First-principles data

At the ωB97M-V/SMD//B3LYP-D4 level, HF2⁻ attack on a SiF3-OSi(OH)3 cluster representing SiO2 with Si–O bond rupture in aqueous medium (6 additional explicit water molecules, 1 M etchant, associative mechanism) (remark: this method missed its lab check) shows a gas-phase electronic energy component of the Gibbs free energy of activation at 25 °C of 80.6 kJ mol⁻¹, an implicit solvation contribution to the free energy barrier at 25 °C of -39.5 kJ mol⁻¹, a zero-point correction to the Gibbs free energy barrier at 25 °C of -9.2 kJ mol⁻¹, a ΔH‡_thermal (25 °C, excl. ZPE) of 2.3 kJ mol⁻¹ and an entropic component of the activation free energy (−TΔS, 25 °C) of -5.7 kJ mol⁻¹. At the ωB97M-V/SMD//B3LYP-D4 level, aqueous-phase rupture of the Si–O linkage by H2O in tin silicate modeled as the cluster SiF3-OSn(OH)3 (associative mechanism, in pure water, 3 extra water molecules treated explicitly) (remark: this method missed its lab check; the metal has fewer neighbors than in many solids, so may react far more easily than its film; the metal may hold too few waters; forms with a further bridge, which can be much lower, were left out) shows a gas-phase electronic energy component of the Gibbs free energy of activation at 25 °C of 62.0 kJ mol⁻¹, an implicit solvation contribution to the free energy barrier at 25 °C of -28.6 kJ mol⁻¹, a zero-point correction to the Gibbs free energy barrier at 25 °C of -2.6 kJ mol⁻¹, a ΔH‡_thermal (25 °C, excl. ZPE) of -7.0 kJ mol⁻¹ and an entropic component of the activation free energy (−TΔS, 25 °C) of 16.3 kJ mol⁻¹. According to ωB97M-V/SMD//B3LYP-D4, the aqueous cleavage of the Si-N bond of SiF3-NHSiF3 (a cluster model of silicon nitride) by HF (3 further explicit waters, etchant at 1 mol/L, associative path) (remark: this method missed its lab check; ωB97M-V's Si-N barriers are far below those from measured etch rates) has a gas-phase electronic energy component of the Gibbs free energy of activation at 25 °C of 30.4 kJ mol⁻¹, an implicit solvation contribution to the free energy barrier at 25 °C of 5.5 kJ mol⁻¹, a zero-point correction to the Gibbs free energy barrier at 25 °C of -6.6 kJ mol⁻¹, a ΔH‡_thermal (25 °C, excl. ZPE) of 0.6 kJ mol⁻¹ and an entropic component of the activation free energy (−TΔS, 25 °C) of -0.6 kJ mol⁻¹. According to ωB97M-V/SMD//B3LYP-D4, the aqueous cleavage of the Si-N bond of Si(OH)3-NHSiF3 (a cluster model of silicon nitride) by OH⁻ (3 further explicit waters, etchant at 1 mol/L, associative path) (remark: this method missed its lab check; ωB97M-V's Si-N barriers are far below those from measured etch rates) has a gas-phase electronic energy component of the Gibbs free energy of activation at 25 °C of 48.4 kJ mol⁻¹, an implicit solvation contribution to the free energy barrier at 25 °C of 7.0 kJ mol⁻¹, a zero-point correction to the Gibbs free energy barrier at 25 °C of -1.6 kJ mol⁻¹, a ΔH‡_thermal (25 °C, excl. ZPE) of -2.9 kJ mol⁻¹ and an entropic component of the activation free energy (−TΔS, 25 °C) of 7.8 kJ mol⁻¹. At the ωB97M-V/SMD//B3LYP-D4 level, aqueous-phase scission of the titanium–oxygen bond in Ti(OH)2F-OTi(OH)3 (a molecular model for TiO2) by H2O2 (whose oxygen–oxygen bond stays intact) (3 additional explicit waters, etchant concentration 1 mol/L, via initial coordination of the entering group to the metal) (remark: this method missed its lab check; the metal has fewer neighbors than in many solids, so may react far more easily than its film; the metal may hold too few waters; ωB97M-V's barriers on metals are below measured ones; forms with a further bridge, which can be much lower, were left out) shows a gas-phase electronic energy component of the Gibbs free energy of activation at 25 °C of 7.8 kJ mol⁻¹, an implicit solvation contribution to the free energy barrier at 25 °C of 51.6 kJ mol⁻¹, a zero-point correction to the Gibbs free energy barrier at 25 °C of -10.1 kJ mol⁻¹ and an entropic component of the activation free energy (−TΔS, 25 °C) of 2.7 kJ mol⁻¹. According to ωB97M-V/SMD//B3LYP-D4, the aqueous cleavage of the Zn-O bond of Zn(OH)(H2O)2-OZn(OH)(H2O)2 (a cluster model of an oxide of In, Ga, Zn or Sn, such as IGZO or ITO) by acetic acid (3 additional explicit waters, etchant concentration 1 mol/L, via initial coordination of the entering group to the metal) (remark: this method missed its lab check; the metal has fewer neighbors than in many solids, so may react far more easily than its film; the metal may hold too few waters; ωB97M-V's barriers on metals are below measured ones; forms with a further bridge, which can be much lower, were left out) has a gas-phase electronic energy component of the Gibbs free energy of activation at 25 °C of 2.6 kJ mol⁻¹, an implicit solvation contribution to the free energy barrier at 25 °C of 29.3 kJ mol⁻¹, a zero-point correction to the Gibbs free energy barrier at 25 °C of -0.3 kJ mol⁻¹, a ΔH‡_thermal (25 °C, excl. ZPE) of -4.7 kJ mol⁻¹ and an entropic component of the activation free energy (−TΔS, 25 °C) of 8.9 kJ mol⁻¹. According to ωB97M-V/SMD//B3LYP-D4, the aqueous cleavage of the Si-H bond of SiH(GeH3)2-H (a cluster model of SiGe) by NH2O⁻ (3 further explicit waters, etchant at 1 mol/L, associative path) (remark: this method missed its lab check) has a gas-phase electronic energy component of the Gibbs free energy of activation at 25 °C of -10.3 kJ mol⁻¹, an implicit solvation contribution to the free energy barrier at 25 °C of 34.5 kJ mol⁻¹, a zero-point correction to the Gibbs free energy barrier at 25 °C of -2.5 kJ mol⁻¹, a ΔH‡_thermal (25 °C, excl. ZPE) of 0.5 kJ mol⁻¹ and an entropic component of the activation free energy (−TΔS, 25 °C) of 52.7 kJ mol⁻¹. At the ωB97M-V/SMD//B3LYP-D4 level, the aqueous cleavage of the Si-F bond of Si(SiH3)3-F (a cluster model of silicon after a halogen's etch) by HO2⁻ (keeping its O-O bond) (3 further explicit waters, etchant at 1 mol/L, associative path) (remark: this method missed its lab check; another of the molecules may react from a side branch more easily) shows a gas-phase electronic energy component of the Gibbs free energy of activation at 25 °C of 24.9 kJ mol⁻¹, an implicit solvation contribution to the free energy barrier at 25 °C of 6.7 kJ mol⁻¹, a zero-point correction to the Gibbs free energy barrier at 25 °C of 0.1 kJ mol⁻¹, a ΔH‡_thermal (25 °C, excl. ZPE) of -2.3 kJ mol⁻¹ and an entropic component of the activation free energy (−TΔS, 25 °C) of 6.0 kJ mol⁻¹.